gas-phase dissociative electron attachment e⁻ + Ti(NH2)3(NMe2) → Ti(NH2)3⁻ + NMe2 | B2GP-PLYP-D3(BJ)//ωB97X-D3(BJ) (remark: not checked against measurements; a ground state's spin is unsure) | 0 K thermochemical threshold energy: 3.60 eV
wurtzite GaN alloyed with Y at 33.3% of the cation sites, zero pressure, one Ga$_{32}$Y$_{16}$N$_{48}$ SQS | PBEsol (remark: not checked against measurements) | c-axis longitudinal acoustic velocity with piezoelectric stiffening: 6.34 km/s
(001)-oriented SrRuO$_3$/P4mm-PbTiO$_3$/SrRuO$_3$ heterostructure with RuO$_2$-terminated electrodes under short-circuit boundary conditions, 17 cation planes thick, ending in PbO, cubic perovskite SrRuO3 strained to fit the film, abrupt single-domain model, with Sr in place of all the outermost cations at its top interface, polarized away from the top interface, planes counted from the interface that the polarization points away from | r²SCAN+rVV10 (remark: not checked against measurements) | cation–anion polar displacement along the film normal in cation plane 1: 0.21 angstrom | cation–anion polar displacement along the film normal in cation plane 2: 0.21 angstrom | cation–anion polar displacement along the film normal in cation plane 3: 0.23 angstrom | cation–anion polar displacement along the film normal in cation plane 4: 0.20 angstrom | cation–anion polar displacement along the film normal in cation plane 5: 0.23 angstrom | cation–anion polar displacement along the film normal in cation plane 6: 0.20 angstrom
Mg_Al in RhAl(110) (Al/Rh-terminated, site depth 2.2 Å) | rev-vdW-DF2 | h_Mg above the clean-surface top atomic plane: -2.19 angstrom | off-center displacement of Mg: 0.00 angstrom | r(Mg–nearest Rh): 2.57 angstrom | r(Mg–nearest Al): 2.97 angstrom | AIM atomic charge q_Mg: 1.52 e | Δr$_{max}$ (host atoms): 0.08 angstrom
c-boron nitride, vacancy–vacancy complex (V$_{N}$–V$_{B}$), charge -1, spin 1/2, about Cs symmetry, nucleus: N with 3 B at 1.51 to 1.52 Å, with the most spin | PBEsol on HSE06 geometries | isotropic part of the nitrogen-14 hyperfine tensor: 36.9 MHz | ¹⁴N anisotropic hyperfine constant b (A∥ = a + 2b): 23.8 MHz | ¹⁴N nuclear quadrupole coupling constant: 0.84 MHz | N↑ − N↓ in the atom's Voronoi cell: 0.452 electrons
amorphous HfO$_2$ surface bearing 6.7 OH groups per nm², reaction O-H* + EtI → O-C2H5* + HI (EtI = iodoethane), at a gas pressure of 10 Pa, in a 1.19 nm² simulation cell | transition-state theory on rev-vdW-DF2//r²SCAN+rVV10 (remark: this method missed its lab check on sticking probabilities; one patch of a glass that a learned potential made; the saddle may be that of another motion) | Arrhenius parameter E$_a$ for the rate constant from the adsorbed state at 250 °C: 1.11 eV | log10[k(250 °C)/s⁻¹] for the adsorbed precursor state reacting: 1.3 | log10 of the backward rate constant (s⁻¹) at 250 °C: 6.3 | lg of the reactive collision probability at the surface at 250 °C: -9.1
a-InGaZnO (In:Ga:Zn = 5:1:6), O atom (bonded to 4 Zn at 1.98 to 2.12 Å), melt-quench model no. 3, without defects | HSE06 on r²SCAN geometries (remark: such values missed their lab check; a learned potential made the glass) | ¹⁷O quadrupolar coupling constant C_Q: 3.78 MHz
the gas-phase reaction Ga(NEtMe)3 → Ga(NHMe)(NEtMe)2 + C2H4 | transition-state theory on ωB97M-V//PBE0-D3(BJ) (remark: not checked against measurements) | log10 k$_{uni}$ (s⁻¹) in the high-pressure limit at 200 °C: -16.8 | log10 k$_{uni}$ (s⁻¹) in the high-pressure limit at 300 °C: -11.5 | log10 k$_{uni}$ (s⁻¹) in the high-pressure limit at 400 °C: -7.8
amorphous ternary oxide containing indium and zinc in a mole ratio of 1 to 3, O atom (bonded to 1 In and 3 Zn; 2.95 Å from the defect) at an O vacancy holding one H (charge -1; as H on metal; the missing O was bonded to 4 Zn; nearest metals Zn at 1.3 Å, Zn at 1.7 Å, Zn at 1.7 Å, Zn at 2.8 Å and In at 3.3 Å) | r2SCAN (remark: not checked against measurements; a learned potential made the glass; it may ionize in a larger cell; metals trap two of the electrons, and in HSE06 such forms are almost never as stable as charge +1; includes a lasting rearrangement of the glass; without the cell's charged background, about 0.2 eV higher per unit of positive charge; with the core hole its sign may differ) | O 1s binding energy shift without final-state effects, relative to the O average in the defect-free film: -0.01 eV | initial-state chemical shift of the O 1s XPS binding energy from the same atom's defect-free value: -0.28 eV
Ru(Me-amd)2 adsorbed on Ru(0001), Me-amd: N,N'-dimethylacetamidinate | optB88-vdW//rev-vdW-DF2 (remark: the same calculation in rev-vdW-DF2 missed its lab check) | formation energy ΔE$_f$ with respect to solid ruthenium and gaseous CH$_4$, NH$_3$ and H$_2$: 6.36 eV
near-interface V_O, amorphous HfO$_2$ on 1L MoS$_2$, 1.1 Å inside amorphous HfO$_2$ from interface 1, site coordinated by 2 Hf, Fermi level at the valence band maximum of single-layer MoS$_2$, relative to O$_2$ molecules | r²SCAN+rVV10 (remark: one site in one model; the defect moves or rebonds away from this site; not converged with the cell's size; not checked against measurements) | formation energy, charge state 0: 5.41 eV
HfCp(NMe2)3 adsorbed on TiN(111), with a full layer of O in the places of the next N, and H on one O in three, coverage 0.62 per nm², reacted: HfC11H24N3 (with H from the surface, unbound) | vdW-DF2 (remark: not checked against measurements; an idealized termination; other products may be lower) | adsorption energy of the reacted state relative to the gas-phase molecule (negative if exothermic): -1.53 eV
amorphous ternary oxide containing gallium and zinc in a mole ratio of 1 to 1, Ga atom (bonded to 4 O at 1.84 to 1.89 Å) (the lower in coupling of 2 such), melt-quench model no. 2, without defects | r²SCAN with semicore states (remark: such values missed their lab check; a learned potential made the glass) | nuclear quadrupole coupling constant C_Q of ⁷¹Ga: -18.2 MHz
amorphous Si3N4 with 4.3 NH2 and 4.3 NH per nm², surface Si atom (bonded to 4 N; 3.6 Å below the adsorbate-free surface's top heavy atom) beside intact adsorbed Zr(NMe2)4, coverage 0.86 per nm² | HSE06 ΔSCF on r²SCAN+rVV10 geometries (remark: its lab check passed, but had no case like this; one small patch, and a learned potential made the glass; the surface is metastable, as it has a lower form; partly dissociated, with a bond stretched by over 18%; a bond of the surface opens) | Si 2p3/2 XPS peak position on a binding-energy scale zeroed at the adsorbate-free surface's vacuum level and calibrated with one measured line: 105.39 eV | Si 2p3/2 BE shift from the substrate signal: 0.12 eV
gas-phase reaction WF6 + Si(OCH3)(OSiH3)3 → W(OSi(OSiH3)3)F5 + CH3F, second reactant: a molecular model of a methoxy group; surface modeled: silica | PBE0-D3(BJ)//ωB97X-D3(BJ) (remark: not checked against measurements) | reaction enthalpy ΔH$_r$ (298 K): -17.2 kJ/mol
bare Cu(111), ordered monolayer of the phosphonic acid C4H11O3P (R-PO(OH)2 → RPO3H* + ½ H2, R = butyl), 4.55 molecules per nm², 1 per cell | rev-vdW-DF2 (remark: not checked against measurements) | per-molecule reaction energy ΔE$_r$ (from the uncoated surface and gaseous reactant, ΔE$_r$ < 0 favorable): -1.63 eV | reaction energy per unit area relative to the uncoated surface and gas-phase molecules (negative = favorable): -7.4 eV/nm² | bare-surface work function Φ$_0$: 5.07 eV
low-density amorphous InGaZnO$_4$ (5.53 g/cm³), O atom (bonded to 1 In, 1 Ga and 2 Zn; 3.08 Å from the defect) at an O vacancy holding one H (charge +1; as H on metal; the missing O was bonded to 2 In, 1 Ga and 1 Zn; nearest metals Ga at 1.7 Å, Zn at 2.0 Å, In at 2.6 Å, In at 2.9 Å and Ga at 3.2 Å) | LAK on r²SCAN geometries (remark: such values missed their lab check; a learned potential made the glass; the sign means little, as η is near 1) | ¹⁷O quadrupolar coupling constant C_Q: -1.47 MHz
TiBr$_4$ + SiCl$_4$ → TiBr$_3$Cl + SiBrCl$_3$ (gas-phase ligand exchange) | r²SCAN-D4//ωB97X-D3(BJ) (remark: not checked against measurements) | H(TS) − H(separated reactants) at 298 K on the singlet (S = 0) surface: 125.1 kJ/mol
amorphous In-Ga oxide (In:Ga = 3:1), O atom (bonded to 2 In and 1 Ga; 3.10 Å from the defect) at an O vacancy holding one H (charge +1; as H on metal; the missing O was bonded to 1 In and 2 Ga; nearest metals Ga at 1.7 Å, In at 2.2 Å, Ga at 2.4 Å, Ga at 2.7 Å and Ga at 3.5 Å) | HSE06 on r²SCAN geometries (remark: such values missed their lab check; a learned potential made the glass) | ¹⁷O quadrupolar coupling constant C_Q: -4.89 MHz
C$_2$H$_2$* → 2 CH* on Si-terminated TaSi$_2$(10$\bar{1}$2) | optB88-vdW//rev-vdW-DF2 (remark: the same calculation in rev-vdW-DF2 missed its lab check) | transition-state energy relative to the adsorbed reactant: 0.83 eV | transition-state energy referenced to the vapor-phase reactant: -1.74 eV
reaction Rh(C2H4)2(acac)* + H* → Rh(C2H4)2* + Hacac* on Rh(211), Hacac: acetylacetone (enol), acac: acetylacetonate | harmonic transition-state theory on RPBE//rev-vdW-DF2 (remark: only an estimate, as no saddle converged) | log10(k$_f$/s⁻¹) at 200 °C, per site at unit coverages: 1.0 | log10(k$_f$/s⁻¹) at 300 °C, per site at unit coverages: 3.3 | log10(k$_f$/s⁻¹) at 400 °C, per site at unit coverages: 5.0
oxygen adatom on carbon-precovered molybdenum (110) (5.3 × 10¹⁴ C atoms/cm²), lateral cell area: 1.12 nm² | RPBE//rev-vdW-DF2 (remark: the same calculation in rev-vdW-DF2 missed its lab check on clean surfaces; the surface itself rearranges; the layer rearranges into a lower form than its reference) | ΔE$_{form}$ (ref. H$_2$O(g) and H$_2$(g)): -1.62 eV | E$_{ads}$ − E$_{ads}$(clean surface), positive if weaker: -0.22 eV
NH$_2$ on the Si/Ti-terminated C54 TiSi$_2$(131) surface (a < b < c setting) | r²SCAN+rVV10//rev-vdW-DF2 (remark: the same calculation in rev-vdW-DF2 missed its lab check) | ΔE$_{form}$ (ref. NH$_3$(g) and H$_2$(g)): -1.17 eV
gaseous TeMe(NiPr2) | PBE0-D3(BJ) | μ: 0.89 D | HOMO level: -5.76 eV | theoretical H-L gap: 5.23 eV | zero point energy: 605.9 kJ/mol | S°(298 K): 471 J/(mol K) | strongest infrared absorption peak, harmonic wavenumber: 3134 cm^-1